Crystal	Symmetry	Case	Theory	Remark	Result
SrCu3O4	Cmmm	Ag substituting for Cu (site 1 of 2), 1 in 12	SevenNet-l3i5 (machine-learned potential)	-	energy of substitution 1.06 eV
trigonal TlMnAsI6(11-20) surface	P312	14.6-Å-thick slab	r2SCAN	-	E_vac − E_VBM 5.91 eV
tetragonal Cd2OTe	I-42d	-	r2SCAN	-	N(E) within ~0.4 eV of EF 0.180 states/eV per atom
YSc8	I4/mmm	(110) surface, 20.7 Å film	HSE06	doubtful: it includes the strain energy of another functional's geometry	surface energy 1.20 J/m²
tetragonal Ti6Ru4CuRh	I4/mmm	-	SOGGA	-	N(E) within ~0.4 eV of EF 0.580 states/eV per atom; enthalpy of mixing ΔH_mix from the P4/mmm end members Ti3Ru2Cu and Ti3Ru2Rh -3.386 meV/atom
monoclinic Sr5Ca2(110) surface	C2/m	10.6-Å-thick slab	MGGAC	-	N(E) within ~0.2 eV of EF 1.056 states/eV per atom
D022 NbPd3	I4/mmm	In_{Nb} center, substitution level 1/9	PBEsol	-	N(E) within ~0.4 eV of EF 0.493 states/eV per atom
In4Se3S	-	Sb_{Se} center (site 3 of 3) in a sheet, substitution level 1/12	r2SCAN+D3(BJ)	doubtful	E_vac − E_VBM 6.06 eV
α-PbO2	Pbcn	C_{Pb} center, substitution level 1/8	PBEsol	-	energy of substitution 2.60 eV
V2Te3	-	isolated sheet	r2SCAN	-	lattice parameter a 3.353 Å; cell length b 19.71 Å; out-of-plane distance between the outermost atoms 4.629 Å
monoclinic LiYW2O8	P2/c	Pb_{Li} center, substitution level 1/4	LDA	doubtful: the moment doesn't fit the electron count, so bands are partly filled on this k-mesh	total spin moment ms of the cell 0.833 μB; maximum atom-resolved spin moment 0.184 μB
rhombohedral YScCS(11-20) surface	R3m	8.9-Å-thick slab	r2SCAN+D3(BJ)-ATM	-	surface energy 1.96 J/m²
ε-InSe	-	isolated sheet, layer count 3	LDA	-	E_vac − E_VBM 5.62 eV
Mg2Ir3Zn6	-	(100) thin film, approximately 9 Å thick, indexed in the ordered unit cell, with Ca on the outermost Mg sites	r2SCAN	-	theoretical energy gap 0.00 eV
cubic MnFe4Ge3	Im-3m	-	HSE06	-	theoretical energy gap 0.00 eV
orthorhombic Fr3RbAg4	Pmmm	-	r2SCAN	-	N(E) within ~0.4 eV of EF 0.074 states/eV per atom
monoclinic Hf7TiCo4Au4	Cm	-	SevenNet-0 (machine-learned potential)	-	heat of formation -0.44 eV/atom
BaY3Ru	P63/mmc	-	PBEsol	without LO-TO splitting	maximum zone-center phonon frequency (no LO-TO splitting) 207 cm-1
tetragonal Ti5TaCo4	P4/mmm	-	r2SCAN	-	N(E) within ~0.2 eV of EF 0.683 states/eV per atom; DOS spin polarization near EF 37.13 %; maximum atom-resolved spin moment 1.408 μB
monoclinic LiMgCdScTe4	C2	-	LDA	doubtful: it includes the strain energy of another functional's geometry	enthalpy of mixing ΔH_mix from the I-42m end members LiCd2ScTe4 and LiMg2ScTe4 0.376 meV/atom
tetragonal MnFe4Pt4Ni	P4mm	Ru_{Fe} center (site 2 of 4), dopant: Ru, 12.5%	MS-B86bl	not the ground state	N(E) within ~0.4 eV of EF 0.704 states/eV per atom; DOS spin polarization near EF -28.80 %; total spin moment ms of the cell 33.13 μB; maximum atom-resolved spin moment 3.758 μB
rhombohedral Hg3Zn2Te5(11-20) surface	R3m	9.0-Å-thick slab	HSE06	-	mean NN distance 2.686 Å; distance between the top and bottom atomic planes of the slab 7.543 Å; shortest interatomic distance 2.612 Å
Pt3Zn2	P4/mmm	(110) surface, 6.0 Å film	BEEF-vdW	doubtful	N(E) within ~0.2 eV of EF 0.586 states/eV per atom
Pd8AuSn2	Immm	neutral Pd-on-Sn antisite, 33-atom cell	HSE06	-	N(E) within ~0.4 eV of EF 0.366 states/eV per atom